Calculated properties

We ran HSE06-D3(BJ)//r2SCAN+rVV10 on the etch step (*Ge)(*GeH)2GeCl + HF(g) → (*Ge)(*GeH)GeClF + *GeH2 (HF breaking the Ge-Ge chain bond) on hydrogen-terminated germanium (110) with one Ge-H bond per top-layer atom (supercell cross-section 1.36 nm²) (remark: not checked against measurements) and found that its reactant adsorption energy (negative if bound) is -0.28 eV, its relative energy of the product (separated reactants = 0) is 1.08 eV and its E(product) − E(separated reactants) at the best site found is 1.01 eV.

We ran rev-vdW-DF2//r2SCAN+rVV10 on the reaction O-H* + Si2Cl6 → O-Si(SiCl3)Cl2* + HCl (first ligand exchange; SiCl3 = trichlorosilyl) on α-quartz SiO2(0001) with 9.7 geminal silanols per nm² (periodic surface cell, 1.44 nm²) (remark: not checked against measurements) and found that its adsorption energy before reaction (negative if bound) is -0.43 eV, its reaction energy from separated reactants to separated products is -0.08 eV, its energy change from the separated reactants to the separated products, at the energetically preferred site found is -0.24 eV, its reaction energy to the adsorbed product state, referenced to the separated reactants, before desorption is -0.39 eV and its desorption energy of the gaseous product is 0.31 eV.

When the etch step Cl2(g) → Cl (held as an anion, near the surface but with no covalent bond to it) + Cl (on its neighbour Si), with the surface's Si-Si parted (the first reaction of Cl2 near the Si-Si back bond of (*Si)2(*SiH)SiCl) on (2×1) Si(100) with H on every dimer atom, one each (1.18 nm^2 surface supercell) is calculated with rev-vdW-DF2//r2SCAN+rVV10 (remark: not checked against measurements; a structure isn't fully relaxed), the adsorption energy before reaction (negative if bound) is -0.28 eV and the energy of reaction, separated reactants to product is -0.53 eV.

When the reaction N-Ti(NH2)(NMe2)2* + NH3 → N-Ti(NH2)2(NMe2)* + HNMe2 (co-reactant's ligand exchange; following N-H* + Ti(NMe2)4 → N-Ti(NMe2)3* + HNMe2 and then N-Ti(NMe2)3* + NH3 → N-Ti(NH2)(NMe2)2* + HNMe2; the grafted Ti is bonded to one NH of the surface) on β-Si3N4(0001) with 6.0 NH2 and 6.0 NH per nm² (1.50 nm² cell) is calculated with HSE06-D3(BJ)//r2SCAN+rVV10 with a CCSD(T) cluster correction (remark: not checked against measurements), the reactant adsorption energy (negative if bound) is -0.33 eV, the reaction energy from separated reactants to separated products is 0.35 eV, the ΔE_rxn from separated reactants to products still adsorbed on the surface is 0.27 eV and the desorption energy of the gas-phase product is 0.08 eV.